| Formula | System | Functional | Remark | A_iso(¹³C) [MHz] | b(¹³C) (where A∥ = a + 2b) [MHz] | Spin density integrated over the atom's Voronoi cell [electrons] |
|---|---|---|---|---|---|---|
| 4H-silicon carbide | P-C pair (P(Si)–C(Si)), 4H polytype, charge 0, spin 1/2, on the quasi-cubic site of Si and the quasi-cubic site of Si, about C1 symmetry, nucleus: C with 1 C at 1.56 Å and 3 Si at 1.89 to 1.95 Å, 1.56 Å from the atom with the most spin | PBEsol on HSE06 geometries | this charge is never the stable one | -15.1 | 1.26 | 0.018 |